Crystal & Symmetry & Case & Method & Near-Fermi-level density of states (DOS, window half-width ≈ 0.4 eV) [states/eV per atom] \\
\hline
TaWMo₂ & P4/mmm, No. 123 & neutral W_Mo defect, 32-atom cell & r2SCAN+D3(BJ)-ATM & 0.441 \\